Computed values

formula	space group	theory	result
CsBa2Sn6	P-3m1	DFT-PBE	net magnetic moment μ 0.00 μ_B/atom
LaIrSn	Pnma	DFT (r2SCAN)	density ρ 10.70 g/cc; energy relative to the most stable decomposition products 16 meV/atom; cohesive energy 5.64 eV/atom; DOS at E_F 0.56 per eV per atom
LiScMg2	Fm-3m	DFT (r2SCAN)	formation energy per atom 0.06 eV/atom
C-terminated 3C-SiC(111) with 1/3 ML each of CCH, H and N	-	our DFT code (LDA)	energy change upon grafting -0.367 eV per site; ionization potential (IP) 5.19 eV; E_ea 3.87 eV
trirutile-type Al2TeO6	-	G0W0@r2SCAN	smallest vertical quasi-particle gap at the G₀W₀ level with an r²SCAN reference 5.30 eV; G₀W₀/r²SCAN gap difference E_g(direct) − E_g(fundamental) 0.00 eV
BaAsS3	C2/m	hybrid DFT (HSE06)	calculated smallest direct gap 2.19 eV
Ba3ScTe2Se3	P6_3/mcm	r2SCAN+rVV10	density ρ 5.61 g/cc; energy relative to the most stable decomposition products 6 meV/atom; cohesive energy 4.74 eV/atom; DOS at E_F 0.16 per eV per atom
VRe2Si2	P4/mbm	DFT (r2SCAN)	density ρ 11.56 g/cc; energy relative to the most stable decomposition products 310 meV/atom; cohesive energy 5.96 eV/atom; DOS at E_F 0.48 per eV per atom
BaAcGaO4	I4mm	DFT (r2SCAN)	formation energy per atom -2.92 eV/atom
CuScS2 (01-13) surface	P3m1	r2SCAN+rVV10	surface energy 0.77 J/m²
Mg2Zr5C4N2	R-3m	DFT (r2SCAN)	density ρ 5.50 g/cc; cohesive energy 6.61 eV/atom; DOS at E_F 0.115 per eV per atom
Rh3SnB	P4/mbm	DFT (r2SCAN)	density ρ 10.46 g/cc; energy relative to the most stable decomposition products -4 meV/atom; cohesive energy 5.61 eV/atom; DOS at E_F 0.17 per eV per atom
OsPt3B	R-3m	DFT (r2SCAN)	calculated electronic band gap 0.00 eV
α-In(IO3)3 (10-10) surface	-	HSE06, with the vacuum from r2SCAN+rVV10	HSE06 ionization potential 8.44 eV; electron affinity χ of the lowest-energy surface calculated with HSE06 3.39 eV
InP with 2×10¹⁶ cm⁻³ Hg at +0.6% strain	-	VASP (r2SCAN)	binding energy (BE) 61.6 meV; rms radius r_rms 1.80 nm; impurity freeze-out temperature 155 K
Si: the Si(001) surface with 1 C, 2 F and 1 H added, and 1 Si removed, structure fe9daf	-	our DFT code (PBEsol)	E − E_start -0.34 eV